Computed values

We ran HSE06-D3(BJ)//r2SCAN+rVV10 on the reaction [C2H3O2]* + Hf(NMe2)4 → NMe2* + [C2H3O2]Hf(NMe2)3 (Hf(NMe2)4 = tetrakis(dimethylamido)hafnium) at a full inhibitor layer of acetic acid (bound by AcOH + OH* → C2H3O2* + H2O; 3.4 per nm²), less one molecule per cell, on OH-terminated amorphous SiO2 (4.1 OH nm⁻²) (1.45 nm² cell) (remark: not checked against measurements; an unconfirmed saddle; one patch of a glass that a learned potential made; the slab has a lower form) and found that its transition-state energy relative to the separated reactants is -0.49 eV and its energy barrier with respect to the adsorbed state is 0.40 eV.
When the reaction AlMe2(OiPr) → AlMe(OiPr)* + Me* (AlMe2(OiPr) = isopropoxodimethylaluminium) at a full inhibitor layer of butanethiol (bound by BuSH → C4H9S* + ½ H2; 5.7 per nm²), less one molecule per cell, on Ru(0001) (clean surface) (1.57 nm² cell) is calculated with r2SCAN+rVV10 (remark: not checked against measurements; the top may be a constrained point on the way into the layer), the transition-state energy relative to the separated reactants is -0.36 eV.
When the reaction Mo(C6H6)* + H2 → MoH(C6H6)* + H* (with that H on an atom that held the fragment, with further changes of bonds) on amorphous Si3N4 with 4.3 NH2 and 4.3 NH per nm², carrying the product of Mo(C6H6)2 → Mo(C6H6)* + C6H6 (1.16 nm² cell) is calculated with ωB97M-V//r2SCAN+rVV10 (remark: not checked against measurements; a lower path may exist; its edge-sharing tetrahedra may be unusually reactive; one patch of a glass that a learned potential made; the precursor's own reaction is doubtful; the slab has a lower form), the transition-state energy relative to the separated reactants is 1.60 eV.
We ran r2SCAN+rVV10 on the reaction MoCl5 → MoCl4* + Cl* at a full inhibitor layer of N,N-dimethylaniline (bound by PhNMe2 → C8H10N* + ½ H2; 2.0 per nm²), less one molecule per cell, on W(110) (clean surface) (1.48 nm² cell) (remark: not checked against measurements) and found that its transition-state energy relative to the separated reactants is -6.69 eV, its energy barrier with respect to the adsorbed state is 0.15 eV, its TS energy on the inhibited surface relative to that on the uninhibited surface, each at its best site is 0.07 eV and its adsorbed-product state energy with respect to the isolated reactants is -6.73 eV.